Computed values

According to HSE06, orthorhombic Ba₃Ge₄Se (Pnma) has a theoretical E_g of 1.47 eV.

According to r2SCAN, rhombohedral IrLaRb₃O₆ (R3̄c) has an energy advantage of parallel spin alignment over the best alternative arrangement of -12 meV per magnetic atom.